First-principles data

When B3Sb2As (Imm2) (+0.75% (001) biaxial strain) is calculated with PBEsol, the harmonic average of the effective mass of holes over crystal directions is 0.228 mₑ, the E(ε) − E(0) is 1.328 meV per atom and the avg. in-plane stress (+ = tension) is 1.743 GPa. When Al2PSb (P3m1) (-1.5% uniaxial deformation along [11-20], cell otherwise fixed) is calculated with MS2, the harmonic average of the effective mass of holes over crystal directions is 0.296 mₑ. We ran PBEsol on Sr2CaF6 (Immm) (remark: doubtful) and found that its harmonic average of the effective mass of holes over crystal directions is 2.381 mₑ. We ran PBE on Cs2Nb2I3Br3 (Amm2) (remark: doubtful) and found that its harmonic average of the effective mass of holes over crystal directions is 1.217 mₑ. When hexagonal perovskite caesium magnesium chloride is calculated with LDA, the harmonic average of the effective mass of holes over crystal directions is 1.536 mₑ. We ran PBEsol on a free-standing 2D crystal of Pb2SSe (biaxially strained in plane by +2%) (remark: doubtful) and found that its harmonic average of the effective mass of holes over crystal directions is 0.211 mₑ. We ran SCAN on HfZrTi2O8 (P422) (under uniaxial strain of -1.5% in the [110] direction) (remark: doubtful) and found that its harmonic average of the effective mass of holes over crystal directions is 1.842 mₑ. When Sr3Hf2SnO9 (P-3m1) (+0.8% biaxial strain in the (0001) plane) is calculated with PBEsol (remark: doubtful), the harmonic average of the effective mass of holes over crystal directions is 1.171 mₑ.